DFT results

compound; symmetry; system; theory; result
tetragonal Ba₂Au₃InGa₄; P4̄m2; V_Ba⁰ defect, periodic cell with 30 atoms; optPBE-vdW; density of states within about 0.4 eV of the Fermi energy 0.523 states/eV per atom
HfPdAu2; Pmmn; neutral Hf-on-Au antisite, 32-atom cell; DFT-HSE06; density of states within about 0.4 eV of the Fermi energy 0.338 states/eV per atom
orthorhombic HfZrGe₂; Pmc2₁; Ga_Ge defect (next to 2 Ge, 4 Hf and 3 Zr), 1/16 substitution; DFT-PBEsol; density of states within about 0.4 eV of the Fermi energy 0.316 states/eV per atom
orthorhombic La₂AlGa; Cmcm; -; r²SCAN+SOC; "density of states within about 0.4 eV of the Fermi energy 0.577 states/eV per atom; formation energy referenced to the Cmcm phases of LaAl and LaGa -32.28 meV/atom"
Zr4CN3; P-1; Cl substituting for C, 1 in 4; DFT-HSE06; density of states within about 0.4 eV of the Fermi energy 0.264 states/eV per atom
hP12-WB₂; -; Mn_W defect, 1/16 substitution; DFT-r2SCAN; density of states within about 0.4 eV of the Fermi energy 0.265 states/eV per atom
tetragonal Mg₃TiRh₄; P4/mmm; Pd_Rh defect, 1/16 substitution; WC; density of states within about 0.4 eV of the Fermi energy 0.382 states/eV per atom
tetragonal LaAgIn₅; P4/mmm; -; DFT-PBEsol; density of states within about 0.4 eV of the Fermi energy 0.449 states/eV per atom
rhombohedral Ta₆TiC₇; R3̄m; -; DFT-HSE06; density of states within about 0.4 eV of the Fermi energy 0.256 states/eV per atom
Hf₂Ti₂VSe₁₀; -; As_Se defect (next to 1 Hf and 2 Ti) in a sheet, As doping level: 5%; DFT-HSE06; density of states within about 0.4 eV of the Fermi energy 0.114 states/eV per atom
orthorhombic Hf₃MnN; Cmcm; V_N⁰ defect, periodic cell with 30 atoms; r²SCAN+rVV10; density of states within about 0.4 eV of the Fermi energy 0.754 states/eV per atom
monoclinic CsPdTe; C2/m; -; DFT-HSE06; density of states within about 0.4 eV of the Fermi energy 0.263 states/eV per atom
rhombohedral ZrNb₂N₃; R32; V_Nb⁰ defect (site 2 of 2), periodic cell with 48 atoms; AM05; density of states within about 0.4 eV of the Fermi energy 0.321 states/eV per atom
cubic Nb₃Au; Pm3̄n; -; r²SCAN+SOC; density of states within about 0.4 eV of the Fermi energy 1.139 states/eV per atom
tetragonal WPt₆Cu; P4/mmm; Ag_Cu defect, 1/4 substitution; DFT-HSE06; density of states within about 0.4 eV of the Fermi energy 0.459 states/eV per atom
trigonal Sc₃NiGa₂Al₃; P31m; Cu_Ga defect, 1/6 substitution; AM05; density of states within about 0.4 eV of the Fermi energy 0.405 states/eV per atom
orthorhombic Co₅NiB₂; Pmn2₁; C_B defect (site 2 of 2), 1/8 substitution; DFT-HSE06; "density of states within about 0.4 eV of the Fermi energy 0.222 states/eV per atom; spin polarisation near the Fermi level -10.49 %; net spin magnetisation per cell 33.72 μB; highest spin magnetic moment among all atomic sites 1.854 μB"
Mo5Cr4; I4/mmm; W substituting for Mo (14-fold site), 20% W; DFT-HSE06; density of states within about 0.4 eV of the Fermi energy 0.462 states/eV per atom
Sn6InGe23C6; Cm; -; DFT-r2SCAN; density of states within about 0.4 eV of the Fermi energy 0.112 states/eV per atom
trigonal AuNiBi₂; P3̄m1; Bi_Ni⁰ defect, periodic cell with 36 atoms; DFT-r2SCAN; density of states within about 0.4 eV of the Fermi energy 0.428 states/eV per atom
hexagonal Hf₆CoZn₂; P6̄2m; Nb_Hf defect (13-fold site), Nb doping level: 8.33%; DFT-r2SCAN; density of states within about 0.4 eV of the Fermi energy 1.046 states/eV per atom
tetragonal SrCrNiP₂; I4̄m2; -; DFT-PBEsol; density of states within about 0.4 eV of the Fermi energy 0.646 states/eV per atom
LaGaAl; P63/mmc; Si substituting for Al, 1 in 8; DFT-HSE06; density of states within about 0.4 eV of the Fermi energy 0.418 states/eV per atom
Sc2Cu3Ga; R-3m; -; DFT-PBEsol; density of states within about 0.4 eV of the Fermi energy 0.832 states/eV per atom